Simulation summary

[DFT-r2SCAN] Fe3 Mn4 in P1: largest atomic moment = 3.58 μB, magnetisation = 1.10 T, size of the spin polarisation at Fermi level = 24 %
[DFT-r2SCAN] Cs1 N2 in Immm: largest atomic moment = 0.09 μB, magnetisation = 0.00 T, size of the spin polarisation at Fermi level = 0.00 %
[DFT-r2SCAN] Rb2MnSe3 in Cmcm (remark: the magnetic order is undecided): largest atomic moment = 3.24 μB, magnetisation = 0.19 T, size of the spin polarisation at Fermi level = 97 %, lead of parallel spins over the best other order = 1 meV per magnetic atom
[DFT-r2SCAN] Gd2O3 in Ia-3 (remark: the magnetic order is undecided): largest atomic moment = 6.86 μB, magnetisation = 0.00 T, lead of parallel spins over the best other order = -5 meV per magnetic atom